DFT results

We ran transition-state theory on PBEsol with r²SCAN+rVV10's prefactor on an isolated Sb adatom on Cu(100) (remark: the same calculation in r2SCAN+rVV10 missed its lab check on barriers) and found that its jump rate per path along the easiest diffusion direction at 25 °C is 4.6 s⁻¹, its jump rate per path along the easiest diffusion direction at 100 °C is 1100 s⁻¹, its jump rate per path along the easiest diffusion direction at 250 °C is 520000 s⁻¹ and its jump rate per path along the easiest diffusion direction at 400 °C is 1.6e+07 s⁻¹.